According to MACE-MPA-0 (machine-learned potential), ferroelectric LN has an energy relative to the R-3c phase of -33.90 meV atom⁻¹.